Simulation summary

Calculations on NaPuCO5 (P63/mmc) with DFT-PBEsol yield a net spin moment of 0.4 Bohr magnetons per atom.